Calculated properties

Q: What does optB86b-vdW give for a 2D slab of PtSn$_{4}$S$_{9}$Se in Cm (2-layer stack)?
A: The theoretical minimum direct energy gap is 1.386 eV.

Q: What does PET-OMat-S (machine-learned potential) give for a neutral Fe antisite on the Pt site (next to 8 Fe and 4 Pt) in Pt$_{3}$Fe$_{5}$ in Cmmm (32-atom supercell, Pt-rich conditions)?
A: The E$_{f}$ is 0.83 eV.

Q: What does HSE06+D3 give for BiSb$_{3}$Se$_{4}$Te$_{2}$ in Cm?
A: The mean atomic volume is 29.6 Å³/atom.

Q: What does OFR2 give for an IrRuZrSc(110) slab in F-43m (t$_{film}$ = 11.4 Å)?
A: The theoretical bandgap energy is 0.00 eV.

Q: What does SCAN give for Sn-site Ga (site 2 of 2) in Sn$_{2}$Ru$_{2}$LaCa in P4mm (on 1 of 8 sublattice sites) (remark: doubtful: it includes the strain energy of another functional's geometry)?
A: The ΔE$_{sub}$ is 0.09 eV.

Task: estimate the PBEsol result for Al7P2As5 in Imm2.
Answer: theoretical widest gap in the density of states around E$_{F}$ 1.206 eV and theoretical highest occupied to lowest unoccupied eigenvalue gap 1.206 eV

Q: What does HSE06 give for a Pb$_{7}$S$_{3}$Se$_{4}$(110) slab in C2/m (t$_{film}$ = 8.3 Å)?
A: The specific surface energy is 0.31 J/m^2.

Q: What does mBEEF give for the (311) surface of Ag in Fm-3m (7.3 Å film)?
A: The electronic density of states near the Fermi level (within about 0.2 eV) is 0.257 states/eV per atom.